First-principles data

Q: What does r2SCAN + SOC give for n-type carriers in monoclinic KBiP₂S₆ (P2₁)?
A: The Seebeck coefficient at 300 K (doping 1e+18 per cm³) is -653 μV/K, the Seebeck coefficient at 300 K (doping 1e+19 per cm³) is -455 μV/K, the Seebeck coefficient at 300 K (doping 1e+20 per cm³) is -257 μV/K and the Seebeck coefficient at 300 K (doping 1e+21 per cm³) is -66 μV/K.

Q: What does r2SCAN give for KNaTiO3 (C2/c) (remark: without LO-TO splitting)?
A: The top optical phonon is 806 cm-1.

Q: What does r2SCAN give for tetragonal Sm$_2$O$_2$Te (I4/mmm)?
A: The rms displacement along one axis at 298 K (Sm) is 0.074 Å, the rms displacement along one axis at 298 K (O) is 0.080 Å and the rms displacement along one axis at 298 K (Te) is 0.107 Å.

Task: estimate the r2SCAN+rVV10 and r2SCAN result for orthorhombic InAsS$_3$ (Pnma).
Answer: electron Frohlich coupling 1.26, electron polaron binding 34 meV, electron polaron mass 0.56 m_e and mean longitudinal polar phonon 28 meV

Q: What does r2SCAN+rVV10 give for hexagonal ordered MoTe$_{1.5}$Se$_{0.5}$ (P$\bar{6}$m2) (at 300 K)?
A: The frequency below which heat is carried in 100 nm grains (50%) is 70 cm-1 and the frequency below which heat is carried in 100 nm grains (90%) is 119 cm-1.

Task: estimate the r2SCAN result for orthorhombic RbVO$_2$(SO$_4$) (P2$_1$2$_1$2$_1$) (remark: signs depend on the cell's orientation).
Answer: ions' part of the Pockels coefficient (r63) -0.76 pm/V, ions' part of the Pockels coefficient (r41) -0.75 pm/V and ions' part of the Pockels coefficient (r52) -0.36 pm/V

Task: estimate the HSE06 + SOC result for holes in the valence band of inverse spinel magnesium indate (P4$_1$22).
Answer: Seebeck coefficient at 600 K (doping 1e+18 per cm³) 826 μV/K, Seebeck coefficient at 600 K (doping 1e+19 per cm³) 628 μV/K, Seebeck coefficient at 600 K (doping 1e+20 per cm³) 430 μV/K and Seebeck coefficient at 600 K (doping 1e+21 per cm³) 233 μV/K

Task: estimate the r2SCAN result for monoclinic Ba$_2$Zn$_2$(PO$_4$)$_2$(TeO$_3$) (P2$_1$/c).
Answer: electronic permittivity 3.06, ionic permittivity 6.45, refractive index 1.75, birefringence 0.038, reflectance below the gap 0.074 and electronic polarisability 26.0 Å³ per formula unit

Task: estimate the r2SCAN + SOC result for electrons in Na2Cd3(P2O7)2 (P-1).
Answer: Seebeck coefficient at 300 K (doping 1e+18 per cm³) -396 μV/K, Seebeck coefficient at 300 K (doping 1e+19 per cm³) -206 μV/K and Seebeck coefficient at 300 K (doping 1e+20 per cm³) -65 μV/K

Task: estimate the r2SCAN result for orthorhombic ZnTaNbO$_6$ (P2$_1$2$_1$2) (at 600 K).
Answer: frequency below which heat is carried (50%) 61 cm-1 and frequency below which heat is carried (90%) 287 cm-1

Q: What does r2SCAN give for cubic BaZn (Pm$\bar{3}$m)?
A: The mean linear thermal expansion (100 K) is 19.5 ppm/K, the mean linear thermal expansion (200 K) is 21.0 ppm/K, the mean linear thermal expansion (300 K) is 22.0 ppm/K, the mean linear thermal expansion (400 K) is 22.0 ppm/K, the mean linear thermal expansion (500 K) is 22.0 ppm/K and the mean linear thermal expansion (700 K) is 22.0 ppm/K.

Task: estimate the r2SCAN + SOC result for electrons in chalcopyrite GaAlAs2 (I-42d).
Answer: highest power factor over relaxation time (with a coefficient of at least 100 microvolt per K, 300 K) 21 ×10¹⁰ W/(m K² s)

Q: What does r2SCAN give for orthorhombic Ca$_5$Al$_2$P$_6$ (Pbam)?
A: The mean on site force constant (Ca) is 84 N/m, the mean on site force constant (Al) is 148 N/m and the mean on site force constant (P) is 125 N/m.

Q: What does r2SCAN give for monoclinic magnesium iodate (Mg(IO$_3$)$_2$) (P2$_1$) (at 300 K)?
A: The lattice thermal conductivity (a) is 2.9 W/(m K), the lattice thermal conductivity (b) is 1.6 W/(m K) and the lattice thermal conductivity (c) is 2.8 W/(m K).

Q: What does r2SCAN + SOC give for conduction electrons in orthorhombic ordered InAs$_{0.25}$P$_{0.75}$ (Amm2)?
A: The Seebeck coefficient at 300 K (doping 1e+18 per cm³) is -157 μV/K and the Seebeck coefficient at 300 K (doping 1e+19 per cm³) is -49 μV/K.

Q: What does r2SCAN give for orthorhombic RhAsS (Pca2$_1$)?
A: The strongest Raman line is 213 cm-1, the strongest Raman line percent of area is 32, the strongest Raman line efficiency is 3100 ×10⁻⁹ per cm per sr, the total Raman efficiency is 9700 ×10⁻⁹ per cm per sr and the mean electronic permittivity is 16.33.

Task: estimate the r2SCAN result for orthorhombic Sr$_3$MnN$_3$ (Cmcm) (at 300 K).
Answer: frequency below which heat is carried (50%) 50 cm-1 and frequency below which heat is carried (90%) 150 cm-1

Q: What does r2SCAN give for thiospinel magnesium thiochromite (at 300 K)?
A: The lattice thermal conductivity is 21 W/(m K), the isotopically pure lattice thermal conductivity is 21 W/(m K), the lattice thermal conductivity in 100 nm grains is 9.1 W/(m K), the lattice thermal diffusivity is 11 mm²/s, the isochoric heat capacity is 1.92 MJ/(m³ K) and the heat capacity weighted anharmonic linewidth percent of frequency is 0.43.

Task: estimate the r2SCAN result for triclinic Li$_3$Al(BO$_3$)$_2$ (P$\bar{1}$) (at 600 K).
Answer: lattice thermal conductivity within one 100 nm grain (a) 3.4 W/(m K), lattice thermal conductivity within one 100 nm grain (b) 1.9 W/(m K) and lattice thermal conductivity within one 100 nm grain (c) 2.2 W/(m K)

Q: What does r2SCAN+U give for monoclinic La$_2$TiVO$_6$ (P2$_1$/c) (at 600 K)?
A: The lattice thermal conductivity within one 100 nm grain (a) is 2.1 W/(m K), the lattice thermal conductivity within one 100 nm grain (b) is 1.8 W/(m K) and the lattice thermal conductivity within one 100 nm grain (c) is 2.1 W/(m K).

Task: estimate the HSE06 + SOC result for holes in the valence band of tetragonal CaCuTeF (P4/nmm).
Answer: Seebeck coefficient at 600 K (doping 1e+18 per cm³) 595 μV/K, Seebeck coefficient at 600 K (doping 1e+19 per cm³) 398 μV/K, Seebeck coefficient at 600 K (doping 1e+20 per cm³) 218 μV/K and Seebeck coefficient at 600 K (doping 1e+21 per cm³) 99 μV/K

Task: estimate the r2SCAN+U and HSE06 result for orthorhombic Sr$_4$MnRuO$_8$ (Cmmm).
Answer: static permittivity 21

Q: What does r2SCAN give for platinum cobalt oxide delafossite?
A: The superconducting temperature at other mu star (0.10) is 0.00 K and the superconducting temperature at other mu star (0.16) is 0.00 K.

Q: What does r2SCAN+rVV10 give for triclinic BiAs$_2$S$_4$ (P1)?
A: The energy of formation is -0.2 eV/atom.